Calculated properties

At the r2SCAN level, CaPd$_2$Al$_2$ in I4/mmm shows an E$_f$ of -0.78 eV/atom.
At the r2SCAN+rVV10 level, HoTeI in Pmmn shows an E$_f$ of -1.64 eV/atom.
According to r2SCAN, RhPdAgSn in F-43m has an E$_f$ of -0.30 eV/atom.
According to r2SCAN, Sc$_4$Al$_3$ in P6/mmm has an E$_f$ of -0.34 eV/atom.
According to r2SCAN, Y2Pd9Sb3 in C2/c has an E$_f$ of -0.73 eV/atom.
At the r2SCAN level, V$_4$Ge$_2$N in Pbam shows an E$_f$ of -0.66 eV/atom.
According to r2SCAN, Ni8Zn36Ga5 in P-43m has an E$_f$ of -0.16 eV/atom.
According to r2SCAN, PdAu$_4$Sn in C2/m has an E$_f$ of -0.10 eV/atom.